DFT results

Compound  Space group  Functional  Result
tetragonal CuCs5O2Se  P4/mmm, #123  r2SCAN+rVV10  elastic constant C11 40.6 GPa; elastic constant C12 9.6 GPa; elastic constant C13 16.7 GPa; elastic constant C33 45.2 GPa; elastic constant C44 5.8 GPa; elastic constant C66 6.0 GPa
monoclinic AgRuCa4  C2/c, #15  r²SCAN  calculated VBM–CBM gap 0.0 eV
trigonal IrCoAgF6  P-31c, #163  r2SCAN+U  K/G 3.66; longitudinal wave velocity 3.49 km s⁻¹; transverse elastic wave velocity vt 1.56 km s⁻¹; average sound speed v_avg 1.76 km s⁻¹; Debye temp. 216 K; minimum phonon thermal conductivity 0.62 W/(m K)
CoRuGaGe  F-43m  r²SCAN  shortest Co–Ge distance 2.55 Å; shortest Ru–Ga distance 2.55 Å
rhombohedral ZnAu6Sr2Si  R-3m, #166  r²SCAN  shortest Au–Si distance 2.43 Å; shortest Au–Zn distance 2.54 Å; shortest Sr–Au distance 3.46 Å
orthorhombic Ga6Hf5  Cmmm, #65  r²SCAN  Hf 5d projected DOS at the Fermi level (states/eV per Hf atom) 0.79; Ga 4s projected DOS at the Fermi level (states/eV per Ga atom) 0.006; Ga 4p projected DOS at the Fermi level (states/eV per Ga atom) 0.13
orthorhombic Pt3Ni2Mn3  Immm, #71  r²SCAN  density of electronic states at εF 0.35 per eV per atom
orthorhombic CrInMnS4  Imma, #74  r²SCAN  electron effective mass along a 0.84 m_0; electron effective mass along the b axis 1.0 m_0; effective electron mass in the c direction 1.4 m_0
triclinic NaZnAsO4·2H2O  P-1, #2  r²SCAN  electron density-of-states effective mass 0.47 m_0; 300 K effective density of conduction-band states NC 8.2e+18 cm^-3; E_CB2 − E_CB1 2.27 eV; effective mass of holes 17 m_0; m*_DOS,h 15 m_0; valence band effective density of states Nv at 300 K 1.5e+21 cm^-3
monoclinic DyTb2Li3S6  C2/m, #12  r²SCAN  terbium 5d occupation number per atom 1.8; dysprosium 5d occupation number per atom 1.8; sulfur 3p occupation number per atom 4.9; DOS-weighted average of E − E_VBM over occupied S 3p states -1.78 eV
CoPuO4  Cmmm  HSE06  calculated VBM–CBM gap 0.0 eV
triclinic C10H10N4O8U  P-1, #2  r2SCAN+rVV10  electron density-of-states effective mass 36 m_0; 300 K effective density of conduction-band states NC 5.5e+21 cm^-3; E_CB2 − E_CB1 0.00 eV; effective mass of holes 8.2 m_0; m*_DOS,h 12 m_0; valence band effective density of states Nv at 300 K 1.1e+21 cm^-3